| Formula | Space group | Case | Theory | Remark | Result |
|---|---|---|---|---|---|
| ZrLaAs | P4/nmm, #129 | - | r2SCAN-L | - | density of states within about 0.2 eV of the Fermi level 0.873 states/eV per atom |
| TiSn3S6Se2 | P-3m1 | neutral S vacancy (site 1 of 3), 36-atom cell | rVV10 | doubtful: the cells may differ in a second way, such as a distortion that only some of them made, so their differences needn't come from the stated change | calculated widest gap near the Fermi level 0.432 eV; calculated gap between filled and empty levels 0.432 eV |
| W2Fe3P | P63/mmc | (10-10) surface, 12.3 Å film | HSE06 | - | calculated band gap 0.0 eV |
| Sn₅Ge₄Si₃ | Cm, #8 | Bi incorporated on the Sn sublattice (next to 1 Ge and 3 Sn), 1/15 substitution | r2SCAN+rVV10+SOC | doubtful: it includes the strain energy of another functional's geometry | substitution energy 0.8 eV |